DFT results

* Ca3Pd2Au (space group Cmmm), (010) surface, 22.2 Å film: r²SCAN+SOC work function 2.79 eV
* intermetallic MoPtPd(110) slab (space group Imm2, #44), 11.2 Å film: hybrid DFT (HSE06) work function 5.15 eV